Calculated properties

compound	symmetry	case	functional	remark	⁷³Ge principal hyperfine coupling constant of smallest magnitude [MHz]	⁷³Ge A-tensor principal component (second largest in magnitude) [MHz]	⁷³Ge principal hyperfine coupling constant (largest in magnitude) [MHz]
diamond-cubic Ge	Fd-3m	C on Ge's site next to S on Ge's site, at the measured lattice, charge +1, spin 1/2, about C3v symmetry, nucleus: Ge with 4 Ge at 2.44 to 2.50 Å, 3.9 Å from the atom with the most spin, mean of 6 alike	DFT-HSE06	the isotropic part lacks core polarization	-3.88	-4.01	-5.33